{"compound": "iron indium plutonium oxide FeIn2PuO8", "space_group": "Cmmm, #65", "method": "r²SCAN+U", "energy above hull (E_hull) [meV/atom]": 79, "density ρ [g/cm^3]": 7.20, "E_form (SOC) [eV per atom]": -2.056}
{"compound": "Ba-Sr-Pt compound Ba2SrPt", "space_group": "Pnna, #52", "method": "DFT-r2SCAN", "DOS(EF) (with SOC) [per eV per atom]": 0.45}